DFT results

- cubic ordered In₀.₇₅Ga₀.₂₅Bi (P4̄3m), Ga-site Ge (Ge(Ga)), 1 in every 4 substituted: r2SCAN+SOC (remark: doubtful: it includes the strain energy of another functional's geometry) energy of substitution 0.45 eV
- orthorhombic ordered Sc₀.₆₂₅In₀.₂₅Al₀.₁₂₅N (C222), N-site C (C(N)) (next to 1 Al, 1 In and 4 Sc), 1 in every 16 substituted: HSE (remark: doubtful: it includes the strain energy of another functional's geometry) energy of substitution 4.19 eV
- orthorhombic Ge₂Si₅C (Amm2), C-site O (O(C)), 1 in every 4 substituted: MS-B86bl energy of substitution -2.31 eV
- tetragonal magnesium tantalate (MgTa₂O₆) (P4₂/mnm), Mg-site Cu (Cu(Mg)), 1 in every 4 substituted: GGA-PBEsol energy of substitution 5.35 eV
- CoAuSn6 (R-3), Al substituting for Co, 1 in 4: SevenNet-l3i5 (machine-learned potential) energy of substitution 0.72 eV
- chalcopyrite AIS, In-site Ir (Ir(In)), 1 in every 8 substituted: SevenNet-l3i5 (machine-learned potential) energy of substitution 2.69 eV
- tetragonal V₂MoMn (P4/mmm), Mn-site Fe (Fe(Mn)), 1 in every 8 substituted: PET-OMat-S (machine-learned potential) energy of substitution 0.12 eV
- Sc5Co2Te (Fmmm), V substituting for Sc (4-fold site), 1 in 20: GGA-PBEsol energy of substitution 0.40 eV